Simulation summary

Q: What does rev-vdW-DF2 give for CH3CH(CH3)OH* dissociation to CH3CH(CH2)OH* and H* on the Ru(0001) surface at a Cp precoverage of 1.9 nm⁻² (simulation cell of 1.59 nm² in the surface plane) (remark: this method missed its lab check on clean surfaces' barriers; the clean surface's cell may differ in width)?
A: The transition-state destabilization relative to the clean surface, both energies referenced to the gas (positive = less stable) is 0.30 eV.